{"compound": "Rh2Ga2Ge", "space_group": "P-3m1", "system": "neutral Ge vacancy, 30-atom cell", "method": "HISS", "DOS within ~0.4 eV of EF [states/eV per atom]": 0.399}